DFT results

Within HSE06 hybrid DFT, Re substituting for Ge (site 1 of 2) in Ge in P43212 (1 in 48) (remark: doubtful) is found to have a theoretical widest gap near the Fermi level of 0.456 eV and a theoretical gap between filled and empty levels of 0.456 eV.